| formula | symmetry | system | theory | calculated band gap [eV] | measured |
|---|---|---|---|---|---|
| Co5Pt3Ni2 | P2/m | - | PBE | 0.0 | - |
| ZnPbS2 | Pmmn | - | PBEsol | 0.3 | - |
| GeSSe | - | 2D form, constrained to the SnSSe lattice | HSE06 | 1.0 | - |
| Cs2PbCdBr6 | Pmm2 | on the lattice of Cs2PbZnBr6 | r2SCAN+rVV10 | 2.2 | - |
| monoclinic BaCs | C2/m | uniaxially strained by -0.5% along [010] | PBEsol | 0.0 | - |
| trigonal ordered ZnS0.5Se0.5 | P3m1 | P = 3 GPa | HSE06 | 2.6 | - |
| orthorhombic germanium(II) sulfide | Pnma | under biaxial strain of +3% in the (100) plane | SCAN | 1.5 | unstrained GeS (orthorhombic, Pnma): band gap = 1.74 eV (4.2 K) |
| orthorhombic ordered Ba1.5Sr0.5ZrO4 | Amm2 | uniaxially strained by +1.5% along [001] | PBEsol | 3.1 | - |